crystal & space group & case & method & remark & surface formation energy [J/m2] \\
\hline
LaBiTe (lanthanum bismuth telluride) & #62 & (210) slab & r²SCAN+rVV10 & - & 0.78 \\
Ba3SrTa2O9 & P63/m & (10-14) surface & DFT-r2SCAN & - & 0.84 \\
CrCoSi (chromium cobalt silicide) & #62 & (112) slab & DFT-r2SCAN & - & 2.37 \\
LiGeTe$_{2}$ & #2 & (012) slab & DFT-r2SCAN & perhaps lowered by a distortion & 0.33 \\
Hf$_{2}$ZrPb intermetallic & #63 & (010) slab & DFT-r2SCAN & - & 1.10 \\
V$_{3}$C (vanadium carbide) & #182 & (10-12) slab & DFT-r2SCAN & - & 3.06 \\
BaAg$_{4}$Te$_{3}$ (barium silver telluride) & #63 & (130) slab & r²SCAN+rVV10 & - & 0.22 \\
dolomite CaMg(CO$_{3}$)$_{2}$ & #148 & (10-14) slab & r²SCAN+rVV10 & - & 0.70 \\
AgTa$_{2}$Te$_{4}$ (silver tantalum telluride) & #6 & (001) slab & r²SCAN+rVV10 & - & 0.53 \\
ordered Cd$_{0.5}$Zn$_{0.5}$S & #115 & (112) slab & DFT-r2SCAN & - & 0.48 \\
CuZn$_{2}$GaTe$_{4}$ (copper zinc gallium telluride) & #121 & (001) slab & DFT-r2SCAN & - & 0.46 \\
NaSrB$_{12}$ (sodium strontium boride) & #225 & (311) slab & DFT-r2SCAN & - & 2.14 \\
Ag2ZnIn2S5 & Cm & (010) surface & DFT-r2SCAN & - & 0.46 \\
Cu2ZnSnTe2Se2 & P1 & (010) surface & r²SCAN+rVV10 & - & 0.52 \\
Bi2S3 & Pnma & (100) surface & r²SCAN+rVV10 & - & 0.30 \\
HgBi2 & P-3m1 & (01-12) surface & DFT-PBEsol & perhaps lowered by a distortion & 0.35 \\